First-principles data

| compound | space group | system | method | remark | principal component of A(¹⁷⁷Hf) with the smallest absolute value [MHz] | ¹⁷⁷Hf A-tensor eigenvalue of intermediate magnitude [MHz] | ¹⁷⁷Hf principal hyperfine coupling constant (largest in magnitude) [MHz] |
|---|---|---|---|---|---|---|---|
| m-hafnium oxide | - | Ta–N defect pair (Ta_Hf–N_i), charge -3, spin 1/2, about C1 symmetry, nucleus: Hf with 7 O at 2.04 to 2.24 Å, 3.48 Å from the atom with the most spin | DFT-HSE06 | hardly checked against measurements for such a metal; the isotropic part lacks core polarization | 9.46 | 10.3 | 10.3 |
| HZO | Pc | Cr replacing Hf (Cr_Hf), polar orthorhombic phase, Hf and Zr in alternate (001) planes, charge +1, spin 1/2, about C1 symmetry, nucleus: Hf with 7 O at 2.09 to 2.26 Å, 3.55 Å from the atom with the most spin | DFT-HSE06 | hardly checked against measurements for such a metal; may be spin-contaminated; the isotropic part lacks core polarization | 2.95 | 3.15 | 4.52 |